DFT results

| compound | space group | case | theory | remark | substitution energy [eV] |
|---|---|---|---|---|---|
| SrZnSi | P6_3/mmc | Ge substituting for Si, 1 in 8 | DFT (PBEsol) | - | -0.28 |
| In4Ga2Te3Se3 | P3m1 | Bi substituting for Te (site 3 of 3), 1 in 9 | HSE06+D3(BJ) | doubtful: it includes the strain energy of another functional's geometry | 1.60 |
| Co5Al4Ge | P4/mmm | Au substituting for Co (site 2 of 3), 1 in 20 | N12 | doubtful: it includes the strain energy of another functional's geometry | 1.77 |
| SrPd4Ag | F-43m | Ba substituting for Sr, 1 in 4 | r2SCAN+SOC | - | 0.51 |
| Pb4S3Se | Pmmm | Cl substituting for Se, 1 in 4 | MACE-MPA-0 (machine-learned potential) | doubtful: it includes the strain energy of another functional's geometry | -0.49 |
| Mg4HfSnO8 | F-43m | In substituting for Sn, 1 in 4 | DFT (r2SCAN) | - | 2.53 |
| orthorhombic PtSi | - | Nb substituting for Si, 1 in 16 | DFT (PBEsol) | - | 1.76 |
| CuTa2O6 | Immm | Li substituting for Cu (site 2 of 2), 1 in 4 | hybrid DFT (HSE06) | doubtful: it includes the strain energy of another functional's geometry | -1.09 |
| InAl4P2As3 | Imm2 | Cd substituting for Al (site 1 of 4), 1 in 12 | DFT (PBEsol) | - | 1.54 |
| Y2ZrSb3 | I4/mmm | Bi substituting for Sb (next to 2 Y and 4 Zr), 1 in 15 | DFT (r2SCAN) | - | 0.52 |
| Al3BP3As | Pmm2 | Se substituting for As, 1 in 4 | hybrid DFT (HSE06) | doubtful: it includes the strain energy of another functional's geometry | 0.30 |
| Mn3SnGe2 | P6/mmm | Al substituting for Sn, 1 in 6 | DFT (PBEsol) | - | 0.27 |
| MoPd6Al | P4/mmm | Ta substituting for Mo, 1 in 4 | DFT (r2SCAN) | - | -2.08 |
| NbMo3S2Se6 | P-6m2 | As substituting for Se (site 3 of 3), 1 in 18 | rev-vdW-DF2 | doubtful: it includes the strain energy of another functional's geometry | 1.42 |
| TaMoS3Se | P3m1 | As substituting for Se (next to 3 Ta), 1 in 6 | r2SCAN+D3(BJ) | - | 1.84 |
| Nb2CN | Cmc21 | B substituting for N, 1 in 8 | DFT (r2SCAN) | - | 3.67 |
| reidite (ZrSiO4) | - | S substituting for O, 1 in 16 | hybrid DFT (HSE06) | - | 5.51 |
| La4GeAs2 | I-42d | Bi substituting for Ge, 1 in 4 | DFT (r2SCAN) | - | -0.12 |
| ScGe2TaO8 | I-4m2 | S substituting for O (site 1 of 2), 1 in 32 | r2SCAN+D3(BJ) | - | 4.34 |
| stannite Cu2ZnSnSe4 | - | vanadium substituting for Cu, 1 in 8 | r2SCAN+D3(BJ)-ATM | doubtful: it includes the strain energy of another functional's geometry | 0.37 |
| SrCaZnAs2 | Cmc2_1 | Si substituting for As (6-fold site), 1 in 12 | r2SCAN+SOC | - | 2.46 |
| Ca2LaCu4Si4 | C2/m | Mn substituting for Cu (3-fold site), 1 in 12 | MACE-MPA-0 (machine-learned potential) | - | 0.91 |
| AuZnGe | F-43m | Al substituting for Zn, 1 in 8 | DFT (r2SCAN) | doubtful | -0.46 |
| BaPt4B4 | I4/m | C substituting for B, 1 in 12 | hybrid DFT (HSE06) | - | 2.67 |
| Ba3Hg10In | C2/m | Au substituting for Hg (10-fold site), 1 in 20 | BEEF-vdW | doubtful: it includes the strain energy of another functional's geometry | -0.44 |
| Ga7AlTe4Se4 | P3m1 | Ge substituting for Ga (site 5 of 7), 1 in 21 | r2SCAN+D3(BJ) | - | 1.47 |
| BaIrO3 | C2/c | As substituting for O (site 5 of 5), 1 in 18 | DFT (r2SCAN) | - | 4.23 |
| Y2Co3ZnGe4 | C222 | Sc substituting for Y, 1 in 6 | AM05 | doubtful: it includes the strain energy of another functional's geometry | 0.57 |
| 2H-MoSe2 | P6_3/mmc | Pd substituting for Mo, 1 in 8 | PET-OMat-S+D3(BJ) (machine-learned potential) | - | 3.12 |
| NbCoSi | P4/nmm | Ga substituting for Si, 1 in 8 | DFT (r2SCAN) | - | 1.26 |
| MgC2 | P4_2/mnm | Ru substituting for Mg, 1 in 16 | hybrid DFT (HSE06) | - | 1.77 |
| Ge11Si5 | Cm | P substituting for Ge (site 8 of 11), 1 in 33 | DFT (r2SCAN) | doubtful | 0.58 |